Zr3Ni4Sb2As2 (I-42m)
functional: DFT-r2SCAN
mean atomic volume: 18.9 Å3/atom

LaNiAsO6 (P312, #149)
functional: DFT-r2SCAN
mean atomic volume: 12.0 Å3/atom